{"formula": "the reaction ZrBr4(g) + 4 SiH3CH3(g) → ZrSi2(s) + 2 SiBr2(g) + 4 H2(g) + 4 CH4(g)", "xc": "rev-vdW-DF2", "remark": "this method missed its lab check, putting depositions too far uphill", "ΔE_rxn (electronic) [eV]": 1.68, "Gibbs reaction energy at 200 °C, all gases at 1 bar each [eV]": -0.97, "Gibbs reaction energy at 300 °C, all gases at 1 bar each [eV]": -1.51, "Gibbs reaction energy at 400 °C, all gases at 1 bar each [eV]": -2.06}